Cu3MgFe2O8 [R-3m, rhombohedral] by r2SCAN+U → bulk modulus 189 GPa
Mo5B6 [Cmmm, orthorhombic] by DFT (PBEsol) → bulk modulus 329 GPa
ScHfAlSi2 [Imm2] by r2SCAN meta-GGA → bulk modulus 128 GPa
Cu2MgGeSe2S2 [C2] by r2SCAN meta-GGA → bulk modulus 70 GPa